DFT results

DFT-HSE06 predicts that Ba2SrZn2Ga2 (space group R-3m) has a density of states within about 0.2 eV of the Fermi energy of 0.598 states/eV per atom. DFT-PBEsol predicts that Tl substituting for Sn in Nb2FePtSn2 (space group Fdd2) (1 in 8) has a maximum site-projected spin moment of 0.361 μB. TM gives neutral interstitial tin (Sn_{i}) in Au3Ag7Sn (space group P3m1, no. 156) (cell size N_atoms = 33) a density of states within about 0.4 eV of the Fermi energy of 0.295 states/eV per atom. PBEsol+DMFT predicts that a (110) film of MgMnAu2 (about 9 Å thick, with Cd for the outermost Mg) has a highest long-lived on-site d-electron moment in the paramagnetic (PM) phase of 3.847 μB and a highest instantaneous on-site magnetic moment of the d electrons of 3.915 μB. MS1 gives Pb2CdSeTe2 (space group P3m1, no. 156) (remark: doubtful) an electron effective mass m* of 0.19 m_e. DFT-HSE06 predicts that a silicon substitutional on phosphorus (Si_{P}) (site 3 of 4) in Ga4Al3P7 (space group I-4m2, no. 119) (dopant: Si, 14.3%) (remark: doubtful) has a calculated widest band gap in the vicinity of the Fermi level of 0.447 eV, a cell spin magnetic moment of 0.333 μB and a maximum site-projected spin moment of 0.152 μB. HSE12s gives a (100)-oriented surface of ordered HgSe0.2Te0.8 (space group I-4, no. 82) (d_slab = 20.3 Å) a calculated Eg (direct) of 0.960 eV. optB88-vdW predicts that Nb6FeSn2 (space group P31m, no. 157) has a density of states within about 0.4 eV of the Fermi energy of 0.820 states/eV per atom. DFT-PBEsol predicts that a (11-20)-oriented surface of SrMg2P2 (space group P-3m1, no. 164) (d_slab = 6.4 Å) has a calculated VBM–CBM gap of 0.90 eV. DFT-r2SCAN predicts that a neutral germanium vacancy (V_{Ge}) (next to 3 Ge, 3 Nb, 2 Si and 2 Ti) in TiSiNbGe3 (space group C2, no. 5) (cell size N_atoms = 36) has an average outward movement of the atoms coordinating the defect site of -0.037 Å and a largest atomic shift in the host crystal of 0.214 Å. DFT-r2SCAN gives ordered In0.5Ga0.5P0.25Sb0.75 (space group P3m1, no. 156) a cell length a of 4.355 Å, a c-axis length of 14.41 Å, a crystallographic density Dx of 5.372 g cm⁻³, a nearest-neighbor distance averaged over all atoms of 2.600 Å and a separation of the closest pair of atoms of 2.383 Å. DFT-r2SCAN gives P substituting for O (3-fold site) in a sheet of PdSeO3 (1 in 18) a cell spin magnetic moment of 1 μB and a maximum site-projected spin moment of 0.163 μB. HSE12s predicts that a lead substitutional on aluminum (Pb_{Al}) (site 1 of 3) in Ni4AuAl3 (space group P4/mmm, no. 123) (1 in every 12 substituted) has a density of states within about 0.4 eV of the Fermi energy of 0.331 states/eV per atom. DFT-HSE06 gives a (10-10)-oriented surface of MgSc4PtCu2 (space group R-3m, no. 166) (d_slab = 6.7 Å) a vacuum work function of 3.37 eV. DFT-r2SCAN gives a (010)-oriented surface of NbWPd2Si2 (space group P2_1/m, no. 11) (d_slab = 3.7 Å) a nearest-neighbor distance averaged over all atoms of 2.484 Å, a film thickness (nucleus to nucleus) of 2.570 Å and a separation of the closest pair of atoms of 2.424 Å. r2SCAN+D3(BJ)-ATM predicts that an arsenic substitutional on silicon (As_{Si}) in Sn3Ge8Si (space group P3m1, no. 156) (1 in every 4 substituted) has a ΔE_sub of 0.19 eV. DFT-HSE06 gives neutral interstitial tellurium (Te_{i}) in ordered Sr0.8Ca0.2Te (space group I4/mmm, no. 139) (cell size N_atoms = 30) a calculated widest band gap in the vicinity of the Fermi level of 1.946 eV and a calculated gap between the highest occupied and lowest unoccupied levels of 1.946 eV. DFT-HSE06 predicts that a manganese substitutional on palladium (Mn_{Pd}) in MoSi2-type Ti2Pd (space group I4/mmm, no. 139) (1 in every 9 substituted) has a density of states within about 0.4 eV of the Fermi energy of 0.503 states/eV per atom. DFT-HSE06 predicts that a (11-20) thin film of NiF3 (nickel trifluoride) (t ≈ 10 Å, outermost F atoms replaced with Cl) has a calculated VBM–CBM gap of 1.21 eV. SOGGA gives FeRuCo8Cu6 (space group Fmmm, no. 69) a density of states within about 0.4 eV of the Fermi energy of 1.090 states/eV per atom, a spin polarisation in the vicinity of the Fermi level of -51.99 % and a maximum site-projected spin moment of 2.720 μB. DFT-r2SCAN predicts that neutral interstitial lithium (Li_{i}) in Li2PdBr6 (space group P-31m, no. 162) (relative to the pure elements, supercell of 27 atoms) (remark: doubtful: it includes the strain energy of another functional's geometry) has an E_form of -2.65 eV. DFT-r2SCAN gives a neutral platinum-on-tin antisite (Pt_{Sn}) in MgPt6Sn (space group P4/mmm, no. 123) (cell size N_atoms = 32) a density of states within about 0.4 eV of the Fermi energy of 0.771 states/eV per atom. r2SCAN+rVV10 gives TiSiO4 (titanium orthosilicate) (space group P6_3mc, no. 186) an electron effective mass m* of 2.92 m_e. HSE12 gives the (10-10) surface of K2MnGeF6 (space group R-3) (5.2 Å film) a net magnetization of 0.50 μB/atom. DFT-PBEsol gives Ti3TaNb2Ge4 (space group Amm2, no. 38) a cell volume per atom of 15.9 Å³/atom. DFT-HSE06 gives SiO2 (silica) (space group C2/m, no. 12) a calculated VBM–CBM gap of 8.00 eV. In experiments on SiO2 (phase not stated), the band gap is 9.0 eV (300 K). vdW-DF3-opt1 gives Pd9Al2Bi (space group P4/mmm, no. 123) a density of states within about 0.4 eV of the Fermi energy of 0.574 states/eV per atom. r2SCAN+rVV10 predicts that BaPbF6 (barium hexafluoroplumbate) (space group R-3m, no. 166) has a calculated gap between the highest occupied and lowest unoccupied levels of 3.858 eV. DFT (LDA) gives a (100) film of Rh2CoSe6 (about 9 Å thick (on the ordered crystal's own axes), with Te for the outermost Se) a vacuum work function of 4.76 eV. DD-r2SCANH gives a bromine substitutional on iodine (Br_{I}) (site 2 of 2) in InSnI3 (space group Cmcm, no. 63) (1 in every 18 substituted) a calculated widest band gap in the vicinity of the Fermi level of 2.616 eV and a calculated gap between the highest occupied and lowest unoccupied levels of 2.616 eV. r2SCAN+rVV10 predicts that a (110)-oriented surface of Ti2WNi (space group P4/mmm, no. 123) (d_slab = 4.4 Å) (remark: doubtful) has a density of states within about 0.2 eV of the Fermi energy of 1.186 states/eV per atom. r2SCAN+rVV10 predicts that hexagonal Ge2Bi2Te5 has a cell length a of 4.267 Å and a c-axis length of 17.88 Å. In the lab, it shows a = 4.281, c = 17.265 Å (trigonal, 87 K).